First-principles data

Q: What does r²SCAN give for Rh$_4$BaB [P6/mmm]?
A: The DOS at E$_F$ is 0.85 per eV per atom.

Q: What does r²SCAN give for Pd8Cu2Si [C2/m]?
A: The DOS at E$_F$ is 0.50 per eV per atom.

Q: What does r²SCAN give for SnInZnSc [Pmmm]?
A: The DOS at E$_F$ is 0.45 per eV per atom.

Task: estimate the r²SCAN result for Au$_4$Mg$_5$Ge [P4/mmm].
Answer: DOS at E$_F$ 0.26 per eV per atom

Q: What does r²SCAN give for SnAu$_2$La [Fm$\bar{3}$m]?
A: The DOS at E$_F$ is 0.38 per eV per atom.

Q: What does r2SCAN+rVV10 give for TlSe2Cl6 [C2/c]?
A: The DOS at E$_F$ is 0.24 per eV per atom.

Q: What does r2SCAN+rVV10 give for Ga$_3$ZnSb$_4$ [I$\bar{4}$2m]?
A: The DOS at E$_F$ is 0.29 per eV per atom.

Task: estimate the r2SCAN+U result for Ti$_9$La$_4$Si$_4$O$_{30}$ [C2/m].
Answer: DOS at E$_F$ 0.040 per eV per atom

Task: estimate the r²SCAN result for HfAuZn2 [P4/mmm].
Answer: DOS at E$_F$ 0.59 per eV per atom

Task: estimate the r²SCAN result for In$_2$Sr$_8$Si [Immm].
Answer: DOS at E$_F$ 0.26 per eV per atom

Task: estimate the r²SCAN result for AuRu$_4$Ti$_5$ [P4/mmm].
Answer: DOS at E$_F$ 0.46 per eV per atom

Q: What does r²SCAN give for SrAl7 [Fm-3m]?
A: The DOS at E$_F$ is 0.29 per eV per atom.

Q: What does r²SCAN give for ZnPdCoZr$_2$ [P2$_1$/m]?
A: The DOS at E$_F$ is 0.56 per eV per atom.

Q: What does r²SCAN give for Cd$_2$Au$_2$AgMgY$_3$ [Amm2]?
A: The DOS at E$_F$ is 0.72 per eV per atom.

Q: What does r2SCAN+rVV10 give for Ba$_5$TlI$_5$ [C2/m]?
A: The DOS at E$_F$ is 0.21 per eV per atom.

Q: What does r²SCAN give for Ga$_{12}$AuLa$_4$ [Im$\bar{3}$m]?
A: The DOS at E$_F$ is 0.33 per eV per atom.

Q: What does r²SCAN give for Ru$_2$AgBaO$_8$ [C2/m]?
A: The DOS at E$_F$ is 0.45 per eV per atom.

Task: estimate the r²SCAN result for In$_2$Zr$_4$N [I4$_1$/amd].
Answer: DOS at E$_F$ 0.42 per eV per atom

Task: estimate the r²SCAN result for Ir$_6$FeCr$_2$ [Fmmm].
Answer: DOS at E$_F$ 0.73 per eV per atom

Task: estimate the r²SCAN result for Au$_5$Ag$_4$Cu [P4/mmm].
Answer: DOS at E$_F$ 0.26 per eV per atom

Task: estimate the r²SCAN result for AuCuV [P4/nmm].
Answer: DOS at E$_F$ 0.52 per eV per atom

Task: estimate the r²SCAN result for Zr2PdZn [P4/mmm].
Answer: DOS at E$_F$ 0.66 per eV per atom

Task: estimate the r²SCAN result for Pt$_3$Pd$_2$V [P2$_1$/m].
Answer: DOS at E$_F$ 0.88 per eV per atom

Task: estimate the r²SCAN result for Rh$_6$NiMn [P4/mmm].
Answer: DOS at E$_F$ 1.20 per eV per atom

Task: estimate the r²SCAN result for NiFeTa$_4$ [P4/mcc].
Answer: DOS at E$_F$ 0.84 per eV per atom

Task: estimate the r²SCAN result for Y6Si2SeS3 [C2/m].
Answer: DOS at E$_F$ 0.27 per eV per atom

Task: estimate the r²SCAN result for CuIrGd [Imma].
Answer: DOS at E$_F$ 0.47 per eV per atom

Q: What does r²SCAN give for Ir$_2$MnMo [P4/mmm]?
A: The DOS at E$_F$ is 0.61 per eV per atom.

Task: estimate the r2SCAN+rVV10 result for AuGaTe2 [Ibam].
Answer: DOS at E$_F$ 0.006 per eV per atom

Task: estimate the r²SCAN result for AuCu$_{14}$As [Amm2].
Answer: DOS at E$_F$ 0.32 per eV per atom

Task: estimate the r²SCAN result for HfTh$_8$S$_{17}$ [C2/m].
Answer: DOS at E$_F$ 0.26 per eV per atom

Q: What does r²SCAN give for VMnB4 [I-4m2]?
A: The DOS at E$_F$ is 0.38 per eV per atom.